First-principles data

1. CuP₄Se₄I (space group Cmce): r2SCAN+rVV10 formation enthalpy -0.16 eV atom⁻¹
2. MnCuCl₃ (space group R-3): r2SCAN+U bulk modulus K 22 GPa
3. Ga₈Ag₃Er₃ (space group Immm): r2SCAN meta-GGA formation enthalpy -0.49 eV atom⁻¹
4. SrRbBr₃ (space group Cmcm): r2SCAN meta-GGA shear modulus 8 GPa, E-modulus 20 GPa